| Compound | Symmetry | Method | Result |
|---|---|---|---|
| Sc2GeS | R-3m | PET-OMAD-S (machine-learned potential) | G_H 47.00 GPa; polycrystalline Young's modulus (Hill) 119.1 GPa; elastic tensor component C11 134.4 GPa; elastic tensor component C12 50.19 GPa; elastic tensor component C13 62.68 GPa; elastic tensor component C33 150.3 GPa |
| YZn2 | P-62m | SevenNet-0 (machine-learned potential) | G_H 14.99 GPa; polycrystalline Young's modulus (Hill) 41.79 GPa; elastic tensor component C11 81.63 GPa; elastic tensor component C12 54.44 GPa; elastic tensor component C13 60.74 GPa; elastic tensor component C33 74.92 GPa |
| TaMo2Pt | Ama2 | PET-MAD-S 1.6 (machine-learned potential) | G_H 79.72 GPa; polycrystalline Young's modulus (Hill) 212.0 GPa; largest normal-mode wavenumber at the simulation cell's Brillouin-zone center 247.0 cm^-1; mixing energy relative to Mo3Pt and Ta3Pt in the Pm-3n structure -63.23 meV per atom; ν_H 0.330; polycrystalline longitudinal sound velocity 4.614 km/s |
| ordered KCuSe0.5S0.5 | C2/m | PET-MAD-S 1.6 (machine-learned potential) | G_H 26.49 GPa; polycrystalline Young's modulus (Hill) 65.16 GPa; largest normal-mode wavenumber at the simulation cell's Brillouin-zone center 297.6 cm^-1; mixing energy relative to KCuSe and KCuS in the P63/mmc structure 4.087 meV per atom; ν_H 0.230; polycrystalline longitudinal sound velocity 4.448 km/s |